DFT results

formula & space group & case & method & computed E$_g$ [eV] \\
\hline
ZrTa$_2$C$_3$ & C2/m & - & vdW-DF-cx & 0.00 \\
ordered In$_{0.5}$Ga$_{0.5}$S & P$\bar{6}$m2 & (0001)-plane biaxial strain: +2.25% & PBE+D3 & 0.62 \\